| crystal | space group | case | method | energy of formation for net charge +1 with the electron chemical potential at the VBM [eV] | energy of formation for net charge 0 with the electron chemical potential at the VBM [eV] | energy of formation for net charge -1 with the electron chemical potential at the VBM [eV] | energy of formation for net charge -2 with the electron chemical potential at the VBM [eV] | energy of formation for net charge -3 with the electron chemical potential at the VBM [eV] |
|---|---|---|---|---|---|---|---|---|
| Mg₂SnSiAs₄ | #82 | P_Si defect, defect formation energy minimized over growth conditions | r²SCAN+rVV10 with HSE06 band edges | 0.30 | 1.71 | 3.27 | 5.43 | 7.45 |